DFT results

Crystal  Space group  Method  Formation energy [eV per atom]
HfNO<sub>3</sub>Rb<sub>2</sub>Y  Cmce  r²SCAN+rVV10  -2.55
Al<sub>6</sub>CN<sub>4</sub>O  P2<sub>1</sub>  HSEsol  -1.52
Zn2BeTe3  Imm2  r²SCAN+rVV10  -0.50
P<sub>6</sub>Se<sub>18</sub>Y<sub>4</sub>  P321  HSE  -0.85
silver sulfide AgS  Cmcm  r²SCAN+rVV10  -0.04
titanium telluride Ti<sub>2</sub>Te<sub>3</sub>  Cm  GGA-PBEsol  -0.75
titanium tungsten carbide Ti<sub>3</sub>W<sub>4</sub>C<sub>7</sub>  P3m1  r²SCAN  -0.49
AsTe<sub>2</sub>Zn<sub>3</sub>  P-3m1  r²SCAN+rVV10  -0.29
Rh-Hf-In compound Rh<sub>2</sub>HfIn  I4/mmm  r²SCAN  -0.88
lanthanum tin sulfide La<sub>2</sub>SnS<sub>5</sub>  Pbam  r²SCAN+rVV10  -1.82
Cd2TaN3  Cmc21  r²SCAN  -0.44
B<sub>5</sub>DyMgO<sub>10</sub>  P2<sub>1</sub>/c  r²SCAN  -2.92
Sc-Cu-Au compound Sc<sub>3</sub>Cu<sub>4</sub>Au  P4/mmm  r²SCAN  -0.38
sodium beryllium arsenide NaBeAs  P6<sub>3</sub>/mmc  r²SCAN+rVV10  -0.53
Mn-Al compound Mn<sub>9</sub>Al  P4/nmm  r²SCAN  -0.03
titanium vanadium oxide TiVO<sub>3</sub>  R3c  r²SCAN+U  -2.89